## ScTi2Te4 [C2/m, no. 12]
r2SCAN+rVV10 results
ħω_p: 1.21 eV
rms Fermi velocity ⟨v_F²⟩^(1/2): 1.88 ×10⁵ m/s
ρλ: 66.2 ×10⁻¹⁶ Ω m²
lowest plasma frequency ω_p: 0.42 eV
largest principal value of ω_p: 1.95 eV
figure of merit ρλ along the optimal transport axis: 26.1 ×10⁻¹⁶ Ω m²

## K3LiCd2H8 [P-3m1, no. 164]
HSE06 results
calculated bandgap: 4.75 eV

## KCmO2 [R-3m]
r²SCAN results
size of the spin moment μ_S per curium atom with spin-orbit interaction included: 6.22 μ_B

## Ag2ZnCoF6 [P21/c]
r2SCAN+U results
average QTAIM atomic volume of Ag: 17.9 Å³
average QTAIM atomic volume of Zn: 8.2 Å³
average QTAIM atomic volume of Co: 8.8 Å³
average QTAIM atomic volume of F: 12.0 Å³